First-principles data

We ran HSE06 on a (0001) slab of Nb3C2 (niobium carbide) (space group R-3c) (15.0 Å film) and found that its electron work function is 4.80 eV.
When Y4SiPTe2 (space group P2/m) is calculated with r2SCAN, the average DOS within approximately ±0.4 eV of the Fermi level is 0.272 states/eV per atom, the Voigt–Reuss–Hill shear modulus is 46.82 GPa, the VRH Young's modulus is 115.0 GPa, the Poisson's ratio (Hill) is 0.229, the polycrystalline longitudinal sound velocity is 5.058 km s⁻¹ and the shear sound speed (polycrystalline) is 3.000 km s⁻¹.
When Cu_{Ir} (next to 4 Ir and 4 Ni) in La-Ir-Ni compound La2Ir5Ni5 (space group Pmmm) (1 in 10) is calculated with r²SCAN-L (remark: doubtful: it includes the strain energy of another functional's geometry), the energy of substitution is 0.58 eV.
We ran LAK on a sheet of VNICl3 and found that its ionization potential is 6.91 eV.
We ran r2SCAN on Ge_{As} in Ni5SiAs (space group P4/mmm) (1 in 4) and found that its average DOS within approximately ±0.4 eV of the Fermi level is 0.462 states/eV per atom.
We ran HSE06 on V_{As} (q = 0) (site 6 of 8) in InGa3Al4As8 (indium gallium aluminum arsenide) (space group Pm) (64-atom cell) and found that its calculated largest energy gap near the Fermi level is 0.691 eV, its calculated gap between the highest occupied and lowest unoccupied levels is 0.000 eV, its net spin magnetisation per cell is 1 Bohr magnetons and its maximum local spin moment is 0.114 Bohr magnetons.
We ran rev-vdW-DF2 on V_{Si} (q = 0) (site 2 of 3) in La2Rh3AlSi4 (lanthanum rhodium aluminum silicide) (space group P-4m2) (30-atom cell, from the pure elements) (remark: doubtful: it includes the strain energy of another functional's geometry) and found that its formation energy is 1.93 eV.
We ran r2SCAN on Ag_{Pd} (q = 0) (site 1 of 4) in Pd-Ag-Zn compound Pd8AgZn2 (space group C2/m) (33-atom cell) and found that its avg. 1NN radial relaxation around the defect (+ outward, − inward) is 0.020 Å and its maximum host-atom displacement is 0.064 Å.